DFT results

When CsIOF4 (space group Pnma, orthorhombic) is calculated with DFT-r2SCAN, the effective mass of holes in the b direction is 9.3 mₑ and the hole effective mass along [100] is 20 mₑ. We ran r²SCAN+rVV10 on PbBi2Te2Se2 (space group R-3m, rhombohedral) and found that its average volume per atom is 32 A^3/atom. We ran DFT-r2SCAN on Ba2Pd3As3 (space group Immm, orthorhombic) and found that its plasma energy is 3.16 eV, its √⟨v_F²⟩ is 5.09 ×10⁵ m/s, its interconnect figure of merit ρλ is 27.7 ×10⁻¹⁶ Ω m², its smallest principal plasma frequency is 2.54 eV, its ω_p,max is 3.61 eV and its electrical resistivity times electron mean free path (ρ·λ) for transport along the best axis is 21.4 ×10⁻¹⁶ Ω m². When NiIrF6 (space group R-3) is calculated with r²SCAN+U, the VB effective density of states at 300 K is 1.3e+21 per cm³, the valence-band separation E_v1 − E_v2 within the VBM spin channel is 0.00 eV and the absolute VBM↑–VBM↓ separation is 0.17 eV.